Simulation summary

Task: estimate the HSE06+rVV10 on r2SCAN+rVV10 geometries result for one Ti atom on defect-free freestanding single-layer GaS (remark: not checked against measurements; the highest hop lies on one face, not in the crossing; a lower state that displaces an atom of the sheet isn't counted).
Answer: permeation barrier across the sheet, referenced to the lowest-energy site 0.72 eV

Q: What does transition-state theory on rev-vdW-DF2//r2SCAN+rVV10 give for the reaction SiHCl3 → SiHCl2* + Cl* (opening one of the surface's Si-Ge bonds) on Si₀.₅Ge₀.₅(100)-(2×1) with the dangling bond of each dimer atom saturated by one Cl (in-plane cell area 1.22 nm², pressure of the gas 10 Pa) (remark: this method missed its lab check on sticking probabilities; a lower path may exist; one random arrangement of the alloy; the product can fall back, so it assumes a further step that takes 1 s; with estimated vibrations)?
A: The common logarithm of the net per-site reaction rate in s⁻¹ at 150 °C, competition from other reactions ignored is -28.6, the common logarithm of the net per-site reaction rate in s⁻¹ at 250 °C, competition from other reactions ignored is -25.5, the common logarithm of the net per-site reaction rate in s⁻¹ at 350 °C, competition from other reactions ignored is -23.5 and the common logarithm of the net per-site reaction rate in s⁻¹ at 450 °C, competition from other reactions ignored is -22.1.

Task: estimate the r2SCAN+rVV10 result for a full inhibitor layer of pentanenitrile (bound by BuCN + H* → C5H10N*) on amorphous HfO2 with 6.7 OH per nm² (1.19 nm² cell, 3.3 molecules per nm²) (remark: one patch of a glass that a learned potential made; this layer may not form).
Answer: energy of the highest occupied electronic state of the slab with respect to the vacuum level -5.24 eV and conduction-band edge of the slab with respect to the vacuum level -0.93 eV

Task: estimate the RPBE on r2SCAN+rVV10 geometries result for the Au(111)/w-GaN(0001)/Au(111) capacitor in short circuit (thickness = 8 cation planes, misfit strain applied to the fcc Au electrodes, abrupt interfaces and a single domain assumed) (remark: not checked against measurements).
Answer: Ez in the film (+z along the out-of-plane polarization) -4.2 MV/cm

Q: What does r2SCAN give for N_O in amorphous In-Ga-Zn-O (In:Ga:Zn = 2:3:1) (at an O site originally bonded to Ga at 1.86 Å, In at 2.05 Å, Ga at 2.23 Å) (remark: a learned potential made the glass; not checked against measurements, and a related check on crystals missed; one site in one model; may include the glass's own relaxation)?
A: The transition level (+1/-1) above Ev is 0.92 eV.

Q: What does r2SCAN on r2SCAN+rVV10 geometries give for an isolated slab with 6 metal-atom layers built from bulk ferroelectric Pca21 ZrO₂ in the (001) orientation (polar axis c, with 1 × (3 O replaced by 2 N) on each face per 27 Å² cell, faces named by its polarization as cut) (remark: not checked against measurements; the film left that phase as it relaxed, and what it became depends on the search; rough, as the bare film leaves this phase)?
A: The ΔE_rxn for the bare film reacting with NH₃ to release H₂O, per 3 O exchanged for 2 N (negative = exothermic) is 5.382 eV.

Q: What does rev-vdW-DF2 give for SiCl adsorbed on Si-terminated MnP-type RhSi(011) (axes b < a < c)?
A: The Bader net charge Q_ads is 0.31 e, the ΔΦ upon adsorption (1 adsorbate per 1.58 nm²) is 0.10 eV and the highest-frequency harmonic mode of the adsorbate is 526 cm-1.

Q: What does rev-vdW-DF2//r2SCAN+rVV10 give for the reaction RuO4 → RuO4* (between the inhibitors) at a full inhibitor layer of aniline (bound by aniline → C6H6N* + ½ H2; 5.4 per nm²), less one molecule per cell, on pristine Cu(111) (1.48 nm² supercell) (remark: not checked against measurements)?
A: The energy change of reaction from isolated reactants to adsorbed products is -2.23 eV.